Calculated properties

Task: estimate the r2SCAN+D3(BJ)-ATM result for a cadmium dopant on an indium site (Cd_{In}) (site 2 of 6) in trigonal In6SSe5 [No. 156] (1/18 substitution) (remark: doubtful).
Answer: net spin magnetisation per cell 0.250 μ_B and largest atomic spin magnetic moment 0.026 μ_B

Task: estimate the r2SCAN+rVV10 result for a fluorine dopant on an oxygen site (F_{O}) (site 7 of 8) in monoclinic Ge2HfO8Ti [No. 6] (1/32 substitution).
Answer: net spin magnetisation per cell 1 μ_B and largest atomic spin magnetic moment 0.287 μ_B

Q: What does TASK give for a chlorine dopant on an oxygen site (Cl_{O}) (6-fold site) in tetragonal Na4NpO5 [No. 87] (1/20 substitution)?
A: The net spin magnetisation per cell is 5 μ_B and the largest atomic spin magnetic moment is 1.750 μ_B.

Q: What does r2SCAN meta-GGA give for a neutral aluminum monovacancy (V_{Al}) in cubic Al2FeMn [No. 225] (32-site supercell) (remark: doubtful)?
A: The net spin magnetisation per cell is 38.88 μ_B.

Task: estimate the r2SCAN meta-GGA result for neutral hydrogen at an interstitial site (H_{i}) in monoclinic Na2NiO4Pb [No. 10] (32-site supercell).
Answer: net spin magnetisation per cell 8.944 μ_B and largest atomic spin magnetic moment 1.683 μ_B

Q: What does SCAN+rVV10 give for a neutral Br vacancy (site 2 of 2) in Fr4AuBr3 [Cmmm] (32-atom cell)?
A: The net spin magnetisation per cell is 1 μ_B and the largest atomic spin magnetic moment is 0.013 μ_B.

Q: What does mBEEF give for a neutral chlorine monovacancy (V_{Cl}) in trigonal Cl6CsInZn [No. 149] (27-site supercell)?
A: The net spin magnetisation per cell is 1 μ_B and the largest atomic spin magnetic moment is 0.434 μ_B.

Q: What does DFT (PBEsol) give for a barium dopant on a potassium site (Ba_{K}) in monoclinic potassium trivanadate [No. 11] (1/4 substitution) (remark: doubtful: the moment doesn't fit the electron count, so bands are partly filled on this k-mesh)?
A: The net spin magnetisation per cell is 0.791 μ_B and the largest atomic spin magnetic moment is 0.147 μ_B.

Q: What does r2SCAN+rVV10 give for a manganese dopant on an iridium site (Mn_{Ir}) in cubic H6IrNaPb [No. 216] (1/4 substitution)?
A: The net spin magnetisation per cell is 2 μ_B and the largest atomic spin magnetic moment is 1.785 μ_B.

Task: estimate the mBEEF result for a palladium dopant on a copper site (Pd_{Cu}) in tetragonal CaCu2S4Si [No. 121] (1/8 substitution).
Answer: net spin magnetisation per cell 1 μ_B and largest atomic spin magnetic moment 0.494 μ_B

Task: estimate the DFT (PBEsol) result for a lead dopant on a gallium site (Pb_{Ga}) (site 1 of 6) in rhombohedral Ga6InP7 [No. 160] (1/18 substitution) (remark: doubtful: it relaxed to a cell whose proportions differ from the given one's by over 8%).
Answer: net spin magnetisation per cell 0.248 μ_B and largest atomic spin magnetic moment 0.028 μ_B

Q: What does DFT (PBEsol) give for an arsenic dopant on a sulfur site (As_{S}) in tetragonal K2Li2SSe [No. 99] (1/4 substitution)?
A: The net spin magnetisation per cell is 1 μ_B and the largest atomic spin magnetic moment is 0.418 μ_B.

Q: What does optPBE-vdW give for a nickel dopant on an iron site (Ni_{Fe}) in monoclinic FeH2O5P [No. 15] (1/4 substitution) (remark: not the ground state)?
A: The net spin magnetisation per cell is 16 μ_B and the largest atomic spin magnetic moment is 4.031 μ_B.

Task: estimate the DFT-LDA result for a bromine dopant on a fluorine site (Br_{F}) in rhombohedral CsF6Re [No. 148] (1/18 substitution).
Answer: net spin magnetisation per cell 6 μ_B and largest atomic spin magnetic moment 1.493 μ_B

Q: What does r2SCAN+rVV10 give for a neutral O vacancy (2-fold site) in MnHfAs2O8 [I-4m2] (36-atom cell) (remark: not the ground state)?
A: The net spin magnetisation per cell is 15 μ_B and the largest atomic spin magnetic moment is 4.415 μ_B.

Q: What does DFT (PBEsol) give for a palladium dopant on a rhodium site (Pd_{Rh}) in tetragonal RhY4 [No. 122] (1/6 substitution) (remark: doubtful)?
A: The net spin magnetisation per cell is 0.052 μ_B.